{"formula": "LaPO4", "sg": "Cmcm", "xc": "r²SCAN shifted to the HSE06 gap", "direct absorption edge (α = 1 μm⁻¹) [eV]": 7.66, "calculated absorption threshold measured from the band-gap energy [eV]": 0.11, "direct absorption edge (α = 10 μm⁻¹) [eV]": 7.81, "α at 589 nm (direct transitions only) [per μm]": 0.00, "η_max of an ideal 0.5 μm thick solar cell (direct transitions only) [%]": 0.0}
{"formula": "NH4CsF2", "sg": "Pnma", "xc": "r²SCAN shifted to the HSE06 gap", "direct absorption edge (α = 1 μm⁻¹) [eV]": 8.02, "calculated absorption threshold measured from the band-gap energy [eV]": 0.30, "direct absorption edge (α = 10 μm⁻¹) [eV]": 8.81, "α at 589 nm (direct transitions only) [per μm]": 0.00, "η_max of an ideal 0.5 μm thick solar cell (direct transitions only) [%]": 0.0}
{"formula": "T1-phase NaNbO3", "xc": "r²SCAN shifted to the HSE06 gap", "direct absorption edge (α = 1 μm⁻¹) [eV]": 3.71, "calculated absorption threshold measured from the band-gap energy [eV]": 0.57, "direct absorption edge (α = 10 μm⁻¹) [eV]": 3.97, "α at 589 nm (direct transitions only) [per μm]": 0.00, "η_max of an ideal 0.5 μm thick solar cell (direct transitions only) [%]": 0.7}
{"formula": "K2LiInMo3O12", "sg": "P21", "xc": "r²SCAN shifted to the HSE06 gap", "direct absorption edge (α = 1 μm⁻¹) [eV]": 5.38, "calculated absorption threshold measured from the band-gap energy [eV]": 0.08, "direct absorption edge (α = 10 μm⁻¹) [eV]": 5.67, "α at 589 nm (direct transitions only) [per μm]": 0.00, "η_max of an ideal 0.5 μm thick solar cell (direct transitions only) [%]": 0.0}
{"formula": "Sr10(AsO4)6S", "sg": "P-3", "xc": "r²SCAN shifted to the HSE06 gap", "direct absorption edge (α = 1 μm⁻¹) [eV]": 4.70, "calculated absorption threshold measured from the band-gap energy [eV]": 0.52, "direct absorption edge (α = 10 μm⁻¹) [eV]": 6.03, "α at 589 nm (direct transitions only) [per μm]": 0.00, "η_max of an ideal 0.5 μm thick solar cell (direct transitions only) [%]": 0.0}
{"formula": "LiICl6", "sg": "C2/m", "xc": "r²SCAN shifted to the HSE06 gap + SOC", "direct absorption edge (α = 1 μm⁻¹) [eV]": 2.78, "calculated absorption threshold measured from the band-gap energy [eV]": 0.19, "direct absorption edge (α = 10 μm⁻¹) [eV]": 2.82, "α at 589 nm (direct transitions only) [per μm]": 0.00, "η_max of an ideal 0.5 μm thick solar cell (direct transitions only) [%]": 6.8}
{"formula": "C8H10Br2N6Zn", "sg": "P-1", "xc": "r²SCAN+rVV10 shifted to the HSE06 gap", "direct absorption edge (α = 1 μm⁻¹) [eV]": 3.90, "calculated absorption threshold measured from the band-gap energy [eV]": 0.10, "direct absorption edge (α = 10 μm⁻¹) [eV]": 4.18, "α at 589 nm (direct transitions only) [per μm]": 0.00, "η_max of an ideal 0.5 μm thick solar cell (direct transitions only) [%]": 0.1}
{"formula": "LiSr2InB4O10", "sg": "P21/c", "xc": "r²SCAN shifted to the HSE06 gap", "direct absorption edge (α = 1 μm⁻¹) [eV]": 6.38, "calculated absorption threshold measured from the band-gap energy [eV]": 0.52, "direct absorption edge (α = 10 μm⁻¹) [eV]": 7.66, "α at 589 nm (direct transitions only) [per μm]": 0.00, "η_max of an ideal 0.5 μm thick solar cell (direct transitions only) [%]": 0.0}
{"formula": "K3Sm2ErO6", "sg": "C2/m", "xc": "r²SCAN shifted to the HSE06 gap", "remark": "4f levels left out", "direct absorption edge (α = 1 μm⁻¹) [eV]": 5.51, "calculated absorption threshold measured from the band-gap energy [eV]": 0.14, "direct absorption edge (α = 10 μm⁻¹) [eV]": 5.69, "α at 589 nm (direct transitions only) [per μm]": 0.00, "η_max of an ideal 0.5 μm thick solar cell (direct transitions only) [%]": 0.0}
{"formula": "RbNa2CuO2", "sg": "I4mm", "xc": "r²SCAN shifted to the HSE06 gap", "direct absorption edge (α = 1 μm⁻¹) [eV]": 4.18, "calculated absorption threshold measured from the band-gap energy [eV]": 0.90, "direct absorption edge (α = 10 μm⁻¹) [eV]": 5.25, "α at 589 nm (direct transitions only) [per μm]": 0.00, "η_max of an ideal 0.5 μm thick solar cell (direct transitions only) [%]": 0.1}
{"formula": "RbTlCoBr4", "sg": "P21/m", "xc": "r²SCAN+U+rVV10 shifted to the HSE06 gap", "direct absorption edge (α = 1 μm⁻¹) [eV]": 4.03, "calculated absorption threshold measured from the band-gap energy [eV]": 0.07, "direct absorption edge (α = 10 μm⁻¹) [eV]": 4.77, "α at 589 nm (direct transitions only) [per μm]": 0.00, "η_max of an ideal 0.5 μm thick solar cell (direct transitions only) [%]": 0.0}
{"formula": "BeSO4·4H2O", "sg": "I-4c2", "xc": "r²SCAN+rVV10 shifted to the HSE06 gap", "direct absorption edge (α = 1 μm⁻¹) [eV]": 8.90, "calculated absorption threshold measured from the band-gap energy [eV]": 1.48, "direct absorption edge (α = 10 μm⁻¹) [eV]": 9.56, "α at 589 nm (direct transitions only) [per μm]": 0.00, "η_max of an ideal 0.5 μm thick solar cell (direct transitions only) [%]": 0.0}
{"formula": "Cs2NaAu3(CN)6", "sg": "P63/mmc", "xc": "r²SCAN shifted to the HSE06 gap", "direct absorption edge (α = 1 μm⁻¹) [eV]": 3.10, "calculated absorption threshold measured from the band-gap energy [eV]": 0.01, "direct absorption edge (α = 10 μm⁻¹) [eV]": 3.43, "α at 589 nm (direct transitions only) [per μm]": 0.00, "η_max of an ideal 0.5 μm thick solar cell (direct transitions only) [%]": 3.5}
{"formula": "NiGaIO6", "sg": "P-31c", "xc": "r²SCAN shifted to the HSE06 gap", "direct absorption edge (α = 1 μm⁻¹) [eV]": 4.29, "calculated absorption threshold measured from the band-gap energy [eV]": 0.68, "direct absorption edge (α = 10 μm⁻¹) [eV]": 4.79, "α at 589 nm (direct transitions only) [per μm]": 0.00, "η_max of an ideal 0.5 μm thick solar cell (direct transitions only) [%]": 0.0}
{"formula": "Cs2AgGa3F12", "sg": "R-3m", "xc": "r²SCAN shifted to the HSE06 gap", "direct absorption edge (α = 1 μm⁻¹) [eV]": 6.12, "calculated absorption threshold measured from the band-gap energy [eV]": 1.26, "direct absorption edge (α = 10 μm⁻¹) [eV]": 8.33, "α at 589 nm (direct transitions only) [per μm]": 0.00, "η_max of an ideal 0.5 μm thick solar cell (direct transitions only) [%]": 0.0}
{"formula": "AgCu(BF4)2", "sg": "P-3m1", "xc": "r²SCAN shifted to the HSE06 gap", "direct absorption edge (α = 1 μm⁻¹) [eV]": 7.03, "calculated absorption threshold measured from the band-gap energy [eV]": 3.70, "direct absorption edge (α = 10 μm⁻¹) [eV]": 9.67, "α at 589 nm (direct transitions only) [per μm]": 0.00, "η_max of an ideal 0.5 μm thick solar cell (direct transitions only) [%]": 0.4}
{"formula": "Ra2PuO2(PO4)2", "sg": "C2/m", "xc": "r²SCAN shifted to the HSE06 gap", "direct absorption edge (α = 1 μm⁻¹) [eV]": 3.30, "calculated absorption threshold measured from the band-gap energy [eV]": 0.24, "direct absorption edge (α = 10 μm⁻¹) [eV]": 3.55, "α at 589 nm (direct transitions only) [per μm]": 0.00, "η_max of an ideal 0.5 μm thick solar cell (direct transitions only) [%]": 2.4}
{"formula": "AgZnPO4", "sg": "I-4", "xc": "r²SCAN shifted to the HSE06 gap", "direct absorption edge (α = 1 μm⁻¹) [eV]": 4.55, "calculated absorption threshold measured from the band-gap energy [eV]": 0.77, "direct absorption edge (α = 10 μm⁻¹) [eV]": 6.60, "α at 589 nm (direct transitions only) [per μm]": 0.00, "η_max of an ideal 0.5 μm thick solar cell (direct transitions only) [%]": 0.0}
{"formula": "Rb2YAcSe4", "sg": "P2/m", "xc": "r²SCAN+rVV10 shifted to the HSE06 gap", "direct absorption edge (α = 1 μm⁻¹) [eV]": 3.25, "calculated absorption threshold measured from the band-gap energy [eV]": 0.30, "direct absorption edge (α = 10 μm⁻¹) [eV]": 3.56, "α at 589 nm (direct transitions only) [per μm]": 0.00, "η_max of an ideal 0.5 μm thick solar cell (direct transitions only) [%]": 2.4}
{"formula": "HgZnCr2O8", "sg": "P-3m1", "xc": "r²SCAN shifted to the HSE06 gap", "direct absorption edge (α = 1 μm⁻¹) [eV]": 3.34, "calculated absorption threshold measured from the band-gap energy [eV]": 0.24, "direct absorption edge (α = 10 μm⁻¹) [eV]": 3.47, "α at 589 nm (direct transitions only) [per μm]": 0.00, "η_max of an ideal 0.5 μm thick solar cell (direct transitions only) [%]": 1.9}
{"formula": "maricite NaNiPO4", "xc": "r²SCAN+U shifted to the HSE06 gap", "direct absorption edge (α = 1 μm⁻¹) [eV]": 5.06, "calculated absorption threshold measured from the band-gap energy [eV]": 0.04, "direct absorption edge (α = 10 μm⁻¹) [eV]": 5.69, "α at 589 nm (direct transitions only) [per μm]": 0.00, "η_max of an ideal 0.5 μm thick solar cell (direct transitions only) [%]": 0.0}
{"formula": "C17H14O3", "sg": "Cmc21", "xc": "r²SCAN+rVV10 shifted to the HSE06 gap", "direct absorption edge (α = 1 μm⁻¹) [eV]": 3.69, "calculated absorption threshold measured from the band-gap energy [eV]": 0.03, "direct absorption edge (α = 10 μm⁻¹) [eV]": 3.73, "α at 589 nm (direct transitions only) [per μm]": 0.00, "η_max of an ideal 0.5 μm thick solar cell (direct transitions only) [%]": 0.6}
{"formula": "C6H8Cl2F3N3", "sg": "Cmcm", "xc": "r²SCAN+rVV10 shifted to the HSE06 gap", "direct absorption edge (α = 1 μm⁻¹) [eV]": 4.40, "calculated absorption threshold measured from the band-gap energy [eV]": 0.80, "direct absorption edge (α = 10 μm⁻¹) [eV]": 4.53, "α at 589 nm (direct transitions only) [per μm]": 0.00, "η_max of an ideal 0.5 μm thick solar cell (direct transitions only) [%]": 0.1}
{"formula": "K2(N3)Cl", "sg": "P4/mbm", "xc": "r²SCAN shifted to the HSE06 gap", "direct absorption edge (α = 1 μm⁻¹) [eV]": 5.74, "calculated absorption threshold measured from the band-gap energy [eV]": 0.66, "direct absorption edge (α = 10 μm⁻¹) [eV]": 6.11, "α at 589 nm (direct transitions only) [per μm]": 0.00, "η_max of an ideal 0.5 μm thick solar cell (direct transitions only) [%]": 0.0}